DFT results

With r2SCAN+rVV10, we obtain for Na4ZnBr6 (space group Cc) an electrons per atom (filled shells, Zn 3d) of 10, a band centre from the valence band top (filled shells, Zn 3d) of -5.24 eV, an electrons per atom (filled shells, Br 4p) of 5.7 and a band centre from the valence band top (filled shells, Br 4p) of -1.01 eV.
Calculations on BaZn2AlSn (space group #107) with r²SCAN yield an electrons per atom (filled shells, Sn 5s) of 1.6, a band centre from the Fermi level (filled shells, Sn 5s) of -7.34 eV, an electrons per atom (filled shells, Sn 5p) of 3.8 and a band centre from the Fermi level (filled shells, Sn 5p) of -2.26 eV.
With r2SCAN+rVV10, we obtain for C24H22Cl2CoN6O2 (space group #2) an electrons per atom (filled shells, N 2p) of 3.6, a band centre from the valence band top (filled shells, N 2p) of -5.41 eV, an electrons per atom (filled shells, H 1s) of 0.7, a band centre from the valence band top (filled shells, H 1s) of -6.71 eV, an electrons per atom (filled shells, Cl 3p) of 5.7 and a band centre from the valence band top (filled shells, Cl 3p) of -2.14 eV.
Calculations on BaRh2Zn3 (space group P6/mmm) with r²SCAN yield an electrons per atom (filled shells, Ba 5p) of 6.0, a band centre from the Fermi level (filled shells, Ba 5p) of -13.61 eV, an electrons per atom (filled shells, Rh 4d) of 8.9, a band centre from the Fermi level (filled shells, Rh 4d) of -1.87 eV, an electrons per atom (filled shells, Zn 3d) of 10 and a band centre from the Fermi level (filled shells, Zn 3d) of -7.10 eV.